First-principles data

## (0001)-oriented LaF₃ surface, reaction LaBr* + F* + SiBr4(g) → LaBr2* + SiFBr3(g) at a top La atom (originally bonded to 9 F), 1.33 nm² cell
RPBE//r2SCAN+rVV10 results
remark: not checked against measurements
reaction energy ΔE for taking up the ligand: -0.39 eV

## α-AlF3(01-12) with one added AlF3 unit, reaction Al* + F* + HCl(g) → AlCl* + HF(g) at the added Al atom (originally bonded to 5 F), 1.92 nm² cell
r2SCAN+rVV10 results
remark: not checked against measurements
reaction energy ΔE for taking up the ligand: 0.32 eV

## (10-10)-oriented LaCl₃ surface, reaction La(acac)2* + Cl* + Hacac(g) → La(acac)3* + HCl(g) at a top La atom (originally bonded to 8 Cl), 1.96 nm² cell
r2SCAN+rVV10 results
remark: not checked against measurements
reaction energy ΔE for taking up the ligand: 0.24 eV

## (100)-oriented HfF₄ surface, reaction HfCl3* + F* + HCl(g) → HfCl4* + HF(g) at a top Hf atom (originally bonded to 6 F), 1.52 nm² cell
r2SCAN+rVV10 results
remark: not checked against measurements; a state may be metastable
reaction energy ΔE for taking up the ligand: 0.83 eV

## clean (010) facet of β-Ga₂O₃, reaction Ga(acnac)* + Hacnac(g) → Ga(acnac)2* + H* (on O) (acnac = 4-iminopent-2-en-2-olate) at a top Ga atom (originally bonded to 3 O), 1.37 nm² cell
r2SCAN+rVV10 results
remark: not checked against measurements; the surface is metastable, as it has a lower form
reaction energy ΔE for taking up the ligand: -2.71 eV

## fluorinated monoclinic HfO2(-111), with 18.3 F per nm², reaction Hf* + F* + H(Me2amd)(g) → Hf(Me2amd)* + HF(g) (Me2amd = N,N'-dimethylacetamidinate) at a top Hf atom (originally bonded to already come out onto the surface, 6.3 Å from its site, and has 6 F), in a rebuilt form of the surface, 1.31 nm² cell
RPBE//r2SCAN+rVV10 results
remark: not checked against measurements; the surface has many rebuilt forms, and lower ones may exist; the surface is metastable, as it has a lower form
reaction energy ΔE for taking up the ligand: 1.42 eV

## F-terminated m-HfO₂(-111) (18.3 F nm⁻²), reaction HfCl* + F* + HCl(g) → HfCl2* + HF(g) at a top Hf atom (originally bonded to already come out onto the surface, 6.3 Å from its site, and has 6 F), in a rebuilt form of the surface, 1.31 nm² cell
r2SCAN+rVV10 results
remark: not checked against measurements; the surface has many rebuilt forms, and lower ones may exist; the surface is metastable, as it has a lower form
reaction energy ΔE for taking up the ligand: 0.25 eV

## GaF₃(01-12), fivefold site, reaction GaCl2* + F* + HCl(g) → GaCl3* + HF(g) at a top Ga atom (originally bonded to 5 F), 2.01 nm² cell
RPBE//r2SCAN+rVV10 results
remark: not checked against measurements; a state may be metastable
reaction energy ΔE for taking up the ligand: -0.14 eV